Calculated properties

hexagonal Ni$_3$Zn$_4$ in P6$_3$/m by PBEsol+DMFT at 600 K with a fixed double counting, paramagnetic → paramagnetic DMFT band gap 0.0 eV, DMFT quasiparticle mass enhancement m*/m$_b$ 1.37, DMFT-calculated electronic heat capacity coefficient per f.u. 9.6 mJ/(mol K²), largest equal-time local moment along one axis in DMFT 0.92 Bohr magnetons, largest PM-state long-lived site magnetic moment along one axis calculated with DMFT 0.10 Bohr magnetons
YTi4N6 in Cmcm by PBEsol+DMFT at 600 K with a fixed double counting, paramagnetic → paramagnetic DMFT band gap 0.0 eV, DMFT quasiparticle mass enhancement m*/m$_b$ 1.12, DMFT-calculated electronic heat capacity coefficient per f.u. 4.8 mJ/(mol K²), largest equal-time local moment along one axis in DMFT 1.37 Bohr magnetons, largest PM-state long-lived site magnetic moment along one axis calculated with DMFT 0.04 Bohr magnetons
tetragonal Nb$_4$Co$_4$Si$_7$ in I4/mmm by PBEsol+DMFT at 600 K with a fixed double counting, paramagnetic → paramagnetic DMFT band gap 0.0 eV, DMFT quasiparticle mass enhancement m*/m$_b$ 1.18, DMFT-calculated electronic heat capacity coefficient per f.u. 23.2 mJ/(mol K²), largest equal-time local moment along one axis in DMFT 1.72 Bohr magnetons, largest PM-state long-lived site magnetic moment along one axis calculated with DMFT 0.10 Bohr magnetons
hexagonal TiFeAs in P-62m, u: 5.9, double counting: fixed, bands: pbesol, kelvin: 600 by PBEsol+DMFT at 600 K with U = 5.9 eV and a fixed double counting, paramagnetic → paramagnetic DMFT band gap 0.0 eV, DMFT quasiparticle mass enhancement m*/m$_b$ 2.68, DMFT-calculated electronic heat capacity coefficient per f.u. 42.4 mJ/(mol K²), largest PM-state long-lived site magnetic moment along one axis calculated with DMFT 1.12 Bohr magnetons, largest equal-time local moment along one axis in DMFT 1.97 Bohr magnetons
L12 FePt$_3$ by r²SCAN+DMFT at 600 K with a fixed double counting, paramagnetic → paramagnetic DMFT band gap 0.0 eV, largest equal-time local moment along one axis in DMFT 3.02 Bohr magnetons, largest PM-state long-lived site magnetic moment along one axis calculated with DMFT 2.86 Bohr magnetons
Ti3AlC in Pm-3m by r²SCAN+DMFT at 600 K with a fixed double counting, paramagnetic → paramagnetic DMFT band gap 0.0 eV, DMFT quasiparticle mass enhancement m*/m$_b$ 1.18, largest equal-time local moment along one axis in DMFT 1.58 Bohr magnetons, largest PM-state long-lived site magnetic moment along one axis calculated with DMFT 0.09 Bohr magnetons
tetragonal Fe$_2$Co$_3$ in I4/mmm by PBEsol+DMFT at 600 K with a fixed double counting, paramagnetic → paramagnetic DMFT band gap 0.0 eV, largest equal-time local moment along one axis in DMFT 2.64 Bohr magnetons, largest PM-state long-lived site magnetic moment along one axis calculated with DMFT 2.34 Bohr magnetons
cubic Ti$_2$TcFe in Fm-3m by PBEsol+DMFT at 600 K with a fixed double counting, paramagnetic → paramagnetic DMFT band gap 0.0 eV, DMFT quasiparticle mass enhancement m*/m$_b$ 1.28, DMFT-calculated electronic heat capacity coefficient per f.u. 13.9 mJ/(mol K²), largest equal-time local moment along one axis in DMFT 1.76 Bohr magnetons, largest PM-state long-lived site magnetic moment along one axis calculated with DMFT 0.28 Bohr magnetons